Compound	Symmetry	Case	Theory	Magnetic moment [μB/atom]
Pt4Ni5	No. 139	(001) biaxial strain, ε = +0.8%	DFT-r2SCAN	0.62